Calculated properties

formula & symmetry & case & functional & result \\
\hline
ordered Mg$_{0.75}$Zn$_{0.25}$O & Pmm2 & +1.5% biaxial strain in the (010) plane & rigid-ion Morse (force field) & ΔE vs. the undeformed cell 3.913 meV atom⁻¹; mean in-plane stress (negative in compression) 3.603 GPa \\
zinc germanium nitride (ZnGeN$_{2}$) & R3m & - & PW91 & arithmetic mean of the Voigt and Reuss shear moduli 66.56 GPa; aggregate Young's modulus Y (VRH) 173.4 GPa; C$_{11}$ 255.1 GPa; C$_{12}$ 114.9 GPa; C$_{13}$ 72.44 GPa; C$_{33}$ 288.8 GPa \\